{"formula": "pristine monoclinic HfO₂(1̄11)", "case": "O atom (bonded to C, and to Hf of the surface; O-C 1.17 Å, O-surface Hf 2.41 Å; one of 2 alike) of intact adsorbed W(CO)6, adsorbed at a surface density of 0.76 × 10¹⁴ per cm²", "xc": "PBEsol ΔSCF on r2SCAN+rVV10 geometries", "remark": "its lab check passed, but had no case like this", "core-level O 1s binding energy (from the vacuum level of the adsorbate-free surface, calibrated to one measured line) [eV]": 538.28, "core-level O 1s binding-energy shift (relative to the substrate's own line) [eV]": 2.63}